## W3MoGeSi7 (space group No. 44), Nb replacing W (Nb_W) (next to 1 Ge and 9 Si), 1 in 9
PBEsol results
substitution energy: -0.50 eV

## Ti5Te4 (space group No. 87), neutral Ti vacancy defect (Vac_Ti) (12-fold site), 27-atom cell, Ti-rich
r2SCAN results
formation energy: 1.55 eV

## β-B3Si, Fe replacing B (Fe_B) (site 2 of 4), 1 in 48
r2SCAN+rVV10 results
net spin moment of the cell: 1 μB
largest spin moment on one atom: 0.998 μB

## Ta2NbMo3 (space group No. 123), neutral Mo on the Nb site (Mo_Nb), 24-atom cell, from the pure elements
PET-OMAD-S (machine-learned potential) results
formation energy: 0.04 eV

## Ti2TaAlC2 (space group No. 164)
rev-vdW-DF2 results
remark: doubtful: it includes the strain energy of another functional's geometry
formation energy: -0.79 eV per atom

## TaRhP (space group No. 62)
r2SCAN results
volume: 14.1 Å³ per atom

## ScTi2Al4 (space group No. 139), neutral Al on the Ti site (Al_Ti), 28-atom cell, from the pure elements
vdW-DF2 results
remark: doubtful: it includes the strain energy of another functional's geometry
formation energy: 0.41 eV

## ordered In0.2Ga0.8As (space group No. 8), (010) slab, 6.1 Å film
HSE06 results
computed smallest direct gap: 1.308 eV
measured: In0.2Ga0.8As (alloy, F-43m): band gap 1.13 eV (film, 300 K, direct; epitaxial single crystal on (100) GaAs, n = 1e17-1e18 cm-3, electroreflectance)

## SrIrSi (space group P4/nmm), neutral Si-on-Ir antisite, 24-atom cell, from the pure elements
optB88-vdW results
formation energy: 2.48 eV

## La2Pd3Ga4Sn (space group No. 115), neutral H interstitial (H_i), 30-atom cell
HSE06 results
density of states within about 0.4 eV of the Fermi level: 0.401 states/eV per atom

## MnAl5 (space group P6322)
HSE06 results
density of states within about 0.4 eV of the Fermi level: 0.235 states/eV per atom

## YCoSi (space group P4/nmm), (100) surface, 5.9 Å film
HSE06 results
computed band gap: 0.00 eV

## YScZnIn (space group No. 216), (110) slab, 7.5 Å film
HSE06 results
work function: 3.87 eV

## Zr5RuSb3 (space group No. 193), neutral Ru vacancy defect (Vac_Ru), 36-atom cell, from the pure elements
PBEsol results
formation energy: 0.37 eV

## Ni3ZnC (space group No. 221), B replacing C (B_C), 1 in 8
PBEsol results
density of states within about 0.4 eV of the Fermi level: 0.682 states/eV per atom

## La2Ga2Sn (space group No. 127), Cd replacing Sn (Cd_Sn), 1 in 6
PBEsol results
density of states within about 0.4 eV of the Fermi level: 0.661 states/eV per atom

## ScMnRh2 (space group No. 225)
r2SCAN results
formation energy: -0.80 eV per atom

## MgHg3SeTe3 (space group No. 25)
GAM results
volume: 36.4 Å³ per atom

## Rb2NiF5 (space group P4/mmm), Cs substituting for Rb, 1 in 8
PBEsol results
computed gap between filled and empty levels: 0.000 eV

## LuIrSn (space group P-62m), (10-10) surface, 6.4 Å film
r2SCAN results
work function: 3.72 eV

## Y6Ru5Ag (space group Immm), (001) surface, 21.5 Å film
HSE06 results
remark: doubtful: it includes the strain energy of another functional's geometry
surface energy: 1.77 J/m²

## In2GaN3 (space group No. 9), neutral O interstitial (O_i), 36-atom cell
HSE06 results
computed widest gap near the Fermi level: 1.392 eV
computed gap between filled and empty levels: 1.392 eV

## La3AuAl3Si2 (space group No. 189)
MACE-MPA-0 (machine-learned potential) results
volume: 22.1 Å³ per atom

## Sr2Pd4As3 (space group No. 119), (100) slab, 6.4 Å film
SCAN+rVV10 results
remark: doubtful: it includes the strain energy of another functional's geometry
surface energy: 1.22 J/m²

## La2PdNiCu (space group P21/m)
PET-OMat-S (machine-learned potential) results
volume: 21.8 Å³ per atom

## SrCaTi2O6 (space group No. 121), (100) slab, 10.8 Å film
HSE06 results
computed band gap: 4.08 eV

## ZrTi3C2S2 (space group No. 156)
PET-OMat-S (machine-learned potential) results
remark: without LO-TO splitting
highest zone-center phonon: 598 cm⁻¹

## VNi3 (space group Pmmn), (100) surface, 4.0 Å film
LDA results
remark: doubtful: it includes the strain energy of another functional's geometry
surface energy: 2.94 J/m²

## GeGaSbSe (space group P3m1), sheet, 1 layer
LDA results
hole mass (harmonic mean over directions): 0.125 m_e

## In2HfO5, (001) film, about 11 Å thick (on the ordered crystal's own axes), with Ga for the outermost In
TASK results
electron affinity: 3.14 eV

## CaRuPtSi2 (space group No. 119), Ga replacing Si (Ga_Si), 1 in 10
PBEsol results
density of states within about 0.4 eV of the Fermi level: 0.368 states/eV per atom

## Ti2Nb2NiCu3 (space group No. 25)
PBEsol results
volume: 14.1 Å³ per atom